## Ca3Lu4O9 (space group R32), (0001) surface
r2SCAN meta-GGA results
surface energy per unit area: 1.36 J m⁻²

## Sc2AlSi2 (scandium aluminum silicide) (space group #127), (221) face
r2SCAN meta-GGA results
surface energy per unit area: 1.45 J m⁻²

## Cu2TeCl (space group #122), (103) face
r2SCAN+rVV10 results
remark: perhaps lowered by a distortion
surface energy per unit area: 0.24 J m⁻²

## MnFeGa (space group P63/mmc), (11-20) surface
r2SCAN meta-GGA results
surface energy per unit area: 1.66 J m⁻²

## Li2PtAl (space group F-43m), (110) surface
r2SCAN meta-GGA results
surface energy per unit area: 1.11 J m⁻²

## Nb5Al2C3 (niobium aluminum carbide) (space group #166), (01-18) face
r2SCAN meta-GGA results
surface energy per unit area: 2.36 J m⁻²

## defect chalcopyrite ZnGa2Te4 (space group I-4), (102) surface
r2SCAN+rVV10 results
surface energy per unit area: 0.53 J m⁻²

## cubic pyrochlore Nb2Ca2O7, (111) face
r2SCAN meta-GGA results
remark: may be polar
surface energy per unit area: 1.86 J m⁻²

## YNi4Si (yttrium nickel silicide) (space group #65), (110) face, ISPIN = 1
r2SCAN meta-GGA results
surface energy per unit area: 1.97 J m⁻²

## YZnGe (yttrium zinc germanide) (space group #194), (10-14) face
r2SCAN meta-GGA results
surface energy per unit area: 1.19 J m⁻²

## YCu6Ge2 (yttrium copper germanide) (space group #123), (112) face
r2SCAN meta-GGA results
surface energy per unit area: 1.30 J m⁻²

## Hf3SnO8 (hafnium tin oxide) (space group #3), (111) face
r2SCAN meta-GGA results
surface energy per unit area: 1.46 J m⁻²

## intermetallic Zr5CuBi3 (space group #193), (21-30) face
r2SCAN+rVV10 results
surface energy per unit area: 1.43 J m⁻²

## BaAlGe (barium aluminum germanide) (space group #187), (11-22) face
r2SCAN meta-GGA results
surface energy per unit area: 0.68 J m⁻²

## GaNbF6 (gallium niobium fluoride) (space group #148), (10-11) face
r2SCAN meta-GGA results
remark: perhaps lowered by a distortion
surface energy per unit area: 0.06 J m⁻²

## intermetallic LuNiAl (space group #189), (11-21) face, ISPIN = 1
r2SCAN meta-GGA results
surface energy per unit area: 1.53 J m⁻²

## body-centered cubic V, (211) face
r2SCAN meta-GGA results
surface energy per unit area: 2.97 J m⁻²
measured: V (bcc, Im-3m): mean surface energy 2.5 J/m²

## Mg3Se2S (space group Cc), (13-3) surface
r2SCAN meta-GGA results
surface energy per unit area: 0.58 J m⁻²

## intermetallic Nb2V (space group #139), (103) face
r2SCAN meta-GGA results
surface energy per unit area: 2.20 J m⁻²

## intermetallic MnCoGa (space group #107), (110) face
r2SCAN meta-GGA results
surface energy per unit area: 1.57 J m⁻²

## BaCu2S2 (barium copper sulfide) (space group #141), (001) face
r2SCAN meta-GGA results
remark: may be polar
surface energy per unit area: 0.92 J m⁻²

## MgBe2Te3 (magnesium beryllium telluride) (space group #9), (010) face
r2SCAN meta-GGA results
surface energy per unit area: 0.40 J m⁻²

## InGa2N3 (indium gallium nitride) (space group #36), (110) face
r2SCAN+rVV10 results
surface energy per unit area: 2.00 J m⁻²

## MnCo2Ga8 (space group Cmmm), (100) surface
r2SCAN meta-GGA results
surface energy per unit area: 1.03 J m⁻²

## intermetallic LiNi4Cd8 (space group #139), (101) face, ISPIN = 1
r2SCAN meta-GGA results
surface energy per unit area: 1.04 J m⁻²

## chalcopyrite SnBeAs2 (space group #122), (101) face
r2SCAN+rVV10 results
surface energy per unit area: 0.98 J m⁻²

## CaNiN (calcium nickel nitride) (space group #131), (102) face, ISPIN = 1
r2SCAN meta-GGA results
surface energy per unit area: 1.54 J m⁻²

## Cu3GeTe4 (space group #121), (102) face
r2SCAN+rVV10 results
surface energy per unit area: 0.60 J m⁻²

## GaZn2O2N (space group #36), (100) face
r2SCAN+rVV10 results
surface energy per unit area: 1.15 J m⁻²

## intermetallic TiMo7 (space group #123), (312) face
r2SCAN meta-GGA results
surface energy per unit area: 3.11 J m⁻²

## CaNi4O8 (space group R-3m), (01-12) surface
r2SCAN+U results
surface energy per unit area: 0.94 J m⁻²

## YTaN2 (yttrium tantalum nitride) (space group #62), (012) face
r2SCAN meta-GGA results
surface energy per unit area: 1.91 J m⁻²